crystal & space group & theory & remark & calculated band gap E$_g$ [eV] \\
\hline
Y2ScP3 & P-3m1 & r2SCAN & - & 0.00 \\
KCeB12 & Fm-3m & HSE06 & - & 0.00 \\
Cs2V2O(PO4)2 & P-1 & HSE06 & - & 3.82 \\
At1 Bi2 Eu1 O4 & P4/mmm, tetragonal & HSE06 & - & 1.15 \\
Ga2 Rh2 Sr1 & Fddd, orthorhombic & r2SCAN & - & 0.00 \\
C$_{14}$H$_{14}$O$_3$ & P2$_1$, monoclinic & HSE06 & - & 3.81 \\
Sr2CdReO6 & C2/m & HSE06 & - & 1.39 \\
Be2 F8 Na1 Rb3 & P-3m1, trigonal & GW (G0W0 from r2SCAN) & - & 11.83 \\
Y3Co2Sn3 & Cmcm & r2SCAN & - & 0.00 \\
Hf1 Ti2 Zr6 & P6/mmm, hexagonal & r2SCAN & - & 0.00 \\
Ag3 As1 & Pm-3m, cubic & HSE06 & - & 0.00 \\
Pm2TbIn3Te6 & C2/m & HSE06 & 4f levels left out & 0.12 \\
BaPu2Se4 & Cmcm & HSE06 & - & 1.41 \\
C$_6$H$_{18}$Cl$_2$N$_2$O$_4$ & P1, triclinic & HSE06 & - & 6.51 \\
C$_5$H$_{13}$N$_3$O$_4$S & P-1, triclinic & HSE06 & - & 4.20 \\
F7 Fr2 Tc1 & C2/c, monoclinic & r2SCAN & - & 2.27 \\